Simulation summary

AlNbC2 (space group P63mc, #186) by DFT (PBEsol) (remark: doubtful: the gap is so narrow that the bands may be inverted) -> electron effective mass m* 0.36 m_e